DFT results

Within r²SCAN+rVV10, Pt2CoAl2 in I4/mmm is found to have an average volume per atom of 14.1 Å³ per atom. Within HSEsol, Rh$_3$ReAs$_4$ in Pm (+2% biaxial strain in the (001) plane) is found to have a DOS within ~0.2 eV of E$_F$ of 0.356 states/eV per atom, an E$_{strain}$ of 10.88 meV per atom and an average of the two in-plane principal stresses (tension taken as positive) of 5.801 GPa.